Calculated properties

[DFT-r2SCAN] argutite (GeO2), interstitial H, net charge +1 e: minimum hydrogen–oxygen separation r_min = 0.99 angstrom, k_stretch(H–O) for the nearest O = 36.7 eV/Å², H–O distance to the 2nd nearest O atom = 1.92 angstrom, bond-stretching force constant between hydrogen and its 2nd closest oxygen atom = -2.0 eV/Å², d(H–O) for the 3rd–4th nearest O atoms = 2.14 angstrom, spring constant for stretching between hydrogen and the 3rd to 4th closest oxygen atoms = -0.4 eV/Å²